First-principles data

Ca1 Li1 Lu1 Mg3 N4 (Pm) by r²SCAN => shear modulus μ 94 GPa, Young's modulus 225 GPa
K2 O13 W4 (P-3) by r²SCAN => shear modulus μ 53 GPa, Young's modulus 134 GPa
Al4 N8 W3 (P6<sub>3</sub>/mmc) by r²SCAN => shear modulus μ 183 GPa, Young's modulus 456 GPa
ordered chalcopyrite ZnSnP<sub>2</sub> by r²SCAN => shear modulus μ 44 GPa, Young's modulus 109 GPa
α-Zn2V2O7 (C2/c) by r²SCAN => shear modulus μ 32 GPa, Young's modulus 81 GPa
Be4 Cd1 Te5 (I-4m2) by r²SCAN => shear modulus μ 32 GPa, Young's modulus 81 GPa
Cr1 Hf1 Li1 S4 (Imma) by r²SCAN => shear modulus μ 30 GPa, Young's modulus 78 GPa
Cu1 O5 Se2 (C2/c) by r2SCAN+U+rVV10 => shear modulus μ 19 GPa, Young's modulus 47 GPa